Computed values

Task: estimate the DFT-r2SCAN result for ErNi4P2(2 0 1) surface (P42/mnm, #136) (without spin polarization).
Answer: surface energy γ 1.77 J/m²

Task: estimate the r²SCAN+U result for scheelite-type barium molybdate(1 1 4) surface.
Answer: surface energy γ 0.53 J/m²

Task: estimate the DFT-r2SCAN result for Si2Se(0 1 0) surface (Cmcm, #63).
Answer: surface energy γ 0.00 J/m²

Q: What does DFT-r2SCAN give for PbDy2Te4(0 0 1) surface (P2/m, #10)?
A: The surface energy γ is 0.18 J/m².

Q: What does r²SCAN+U give for the (2-1-13) surface of TbFeO3 (terbium orthoferrite) (R-3, #148)?
A: The surface energy γ is 0.97 J/m².

Q: What does DFT-r2SCAN give for zinc-blende manganese telluride(1 1 0) surface?
A: The surface energy γ is 0.40 J/m².

Task: estimate the DFT-r2SCAN result for Ag2CdSnTe4(1 2 1) surface (I-4, #82).
Answer: surface energy γ 0.33 J/m²

Task: estimate the r²SCAN+rVV10 result for NaAuIn2(0 1 0) surface (Cmcm, #63).
Answer: surface energy γ 0.65 J/m²

Q: What does DFT-r2SCAN give for AcGe2(1 0 3) surface (I41/amd, #141)?
A: The surface energy γ is 0.67 J/m².

Task: estimate the DFT-r2SCAN result for Mn3Ge2(0001) surface (R-3m, #166).
Answer: surface energy γ 1.34 J/m²

Task: estimate the DFT-r2SCAN result for the (11-20) surface of chlormanganokalite (potassium hexachloromanganate(II)).
Answer: surface energy γ 0.19 J/m²

Task: estimate the DFT-r2SCAN result for the (021) surface of Na3BiO4 (P2/c).
Answer: surface energy γ 0.76 J/m²

Q: What does DFT-r2SCAN give for the (103) surface of Sc4FeAl3 (P4/mmm)?
A: The surface energy γ is 1.61 J/m².

Task: estimate the DFT-r2SCAN result for cubic hafnium oxide(3 3 1) surface (Fm-3m, #225).
Answer: surface energy γ 1.29 J/m²

Task: estimate the DFT-r2SCAN result for Zr3TlN(2 1 1) surface (Pm-3m, #221).
Answer: surface energy γ 1.65 J/m²

Q: What does DFT-PBEsol give for Cu6Zn2Ge(1 -1 1) surface (P-1, #2)?
A: The surface energy γ is 1.17 J/m².

Task: estimate the DFT-PBEsol result for Co4Be3B(2 0 1) surface (P4/mmm, #123).
Answer: surface energy γ 3.16 J/m²

Q: What does DFT-PBEsol give for Sc6CP2(1 0 -3) surface (P21/c, #14)?
A: The surface energy γ is 1.46 J/m².

Q: What does DFT-r2SCAN give for the (0 0 1) surface of RbNbO3 (rubidium niobate) (P4mm, #99) (remark: may be polar)?
A: The surface energy γ is 0.62 J/m².

Task: estimate the DFT-r2SCAN result for the (100) surface of BaLa2O4 (Fd-3m).
Answer: surface energy γ 0.84 J/m²

Task: estimate the DFT-r2SCAN result for V4AlGeC2(10-10) surface (P-6m2, #187).
Answer: surface energy γ 2.07 J/m²

Q: What does DFT-r2SCAN give for SrLaMnSbO6(1 1 -2) surface (Pc, #7) (remark: may be polar)?
A: The surface energy γ is 1.04 J/m².

Task: estimate the DFT-r2SCAN result for the (10-14) surface of LuInO3 (R-3).
Answer: surface energy γ 1.50 J/m²

Q: What does DFT-r2SCAN give for the (11-20) surface of La6Rh3Pd (R3)?
A: The surface energy γ is 0.79 J/m².

Q: What does r²SCAN+U give for CaNi2F6(2-1-12) surface (P-31m, #162)?
A: The surface energy γ is 0.71 J/m².

Task: estimate the DFT-r2SCAN result for the (20-1) surface of SrWN3 (C2/m).
Answer: surface energy γ 0.94 J/m²

Task: estimate the r²SCAN+rVV10 result for Hf2CuGe4(1 3 1) surface (Cmcm, #63).
Answer: surface energy γ 1.75 J/m²

Q: What does DFT-r2SCAN give for Mg2WO5(0 1 0) surface (Cmcm, #63)?
A: The surface energy γ is 0.75 J/m².

Task: estimate the DFT-r2SCAN result for HgCdO2(3 1 -1) surface (C2/m, #12).
Answer: surface energy γ 0.56 J/m²

Q: What does r²SCAN+rVV10 give for K2CuTaSe4(0 1 2) surface (Fddd, #70)?
A: The surface energy γ is 0.28 J/m².

Q: What does r²SCAN+U give for the (111) surface of Ca4Al6O13 (I-43m) (remark: may be polar)?
A: The surface energy γ is 1.55 J/m².

Task: estimate the DFT-r2SCAN result for Sr2Pd4P3(1 1 2) surface (I-4m2, #119).
Answer: surface energy γ 1.01 J/m²